Crystal, Symmetry, Case, Method, Remark, Result
2H-WTe2, P63/mmc, 1 GPa, rev-vdW-DF2, -, CBM effective mass 0.40 m0
D022 VPt3, -, -, PBEsol+DMFT, -, largest long-lived d-shell local moment in the paramagnetic state 0.654 Bohr magnetons; largest instantaneous d-shell magnetic moment 1.978 Bohr magnetons; quasiparticle mass enhancement 1.400
CO2, R-3m, -, rVV10, -, calculated smallest direct gap 7.113 eV
Nb2NiAl3, P63/mmc, "biaxial ε∥ = +2.4%, (10-10) plane", r2SCAN, -, electronic density of states near the Fermi level (within about 0.4 eV) 0.488 states/eV per atom; E(ε) − E(0) 18.53 meV per atom; average in-plane stress (σxx + σyy)/2 (tensile > 0) 8.245 GPa
MgSnZn2O4, Pmm2, -, r2SCAN, -, formation energy per atom -1.8 eV/atom
SrVF6, R-3m, -, HSE06, -, highest spin moment of any atom 0.955 Bohr magnetons
Al, Im-3m, at 10 GPa, AM05, -, electronic density of states near the Fermi level (within about 0.2 eV) 0.384 states/eV per atom; mean Fermi velocity ⟨vF⟩ 15.82 10⁵ m/s
CsRbLi2SiO4, P-1, -, MACE-MPA-0+D3(BJ) (machine-learned potential), -, volume per atom 15 Å^3/atom
SrMg2Ti2O7, Cm, "Cm ordering, 50% unlike pairs", AM05, doubtful: it includes the strain energy of another functional's geometry, E − E(Imm2 ordering) 90.73 meV per atom
ZrTiSe2H2Br2, R3m, "biaxial ε∥ = -0.75%, (0001) plane", GW (G₀W₀@r2SCAN), -, calculated smallest direct gap 2.570 eV
MnPdNiGa, I-4m2, "biaxial ε∥ = +1%, (001) plane", PBEsol, -, orbital magnetic moment of the most magnetic element 0.025 Bohr magnetons; E(ε) − E(0) 1.477 meV per atom; average in-plane stress (σxx + σyy)/2 (tensile > 0) 1.573 GPa
SrAg2Pt, Cmcm, -, LDA, -, electronic density of states near the Fermi level (within about 0.2 eV) 0.322 states/eV per atom